First-principles data

According to PBEsol on r²SCAN geometries, zinc impurity atoms dissolved in titanium monosilicide (space group Pnma, #62) (rich limits set by the pure elements or spontaneous vacancies, ignoring other compounds) (remark: the same calculation in r2SCAN missed its lab check) has an equilibrium activation energy of diffusion by Si vacancies, from its most stable site (Ti-rich) of 4.25 eV and an equilibrium activation energy of diffusion by Si vacancies, from its most stable site (Si-rich) of 5.96 eV.

At the optB86b-vdW on r²SCAN geometries level, platinum impurity atoms dissolved in rhodium silicide (space group Pnma, #62) (rich limits set by the pure elements or spontaneous vacancies, ignoring other compounds) (remark: the same calculation in r2SCAN missed its lab check; this route is in doubt) shows an equilibrium activation energy of diffusion by Si vacancies, from its most stable site (Rh-rich) of 2.85 eV and an equilibrium activation energy of diffusion by Si vacancies, from its most stable site (Si-rich) of 7.56 eV.